Calculated properties

Q: What does PET-OMat-S (machine-learned potential) give for In4Ga2SbP5 in No. 12 (remark: doubtful)?
A: The ΔE_mix vs. C2/m In2GaSb3 and C2/m In2GaP3 is 11.25 meV/atom.